## gaseous InMe2(hmds), hmds: bis(trimethylsilyl)amido
PBE0-D3(BJ) results
In-C distance (centre to ligand): 2.150 Å
In-N distance (centre to ligand): 2.087 Å
intrinsic atomic orbital charge on the central In: 1.04 e
Bader charge on the central In: 1.37 e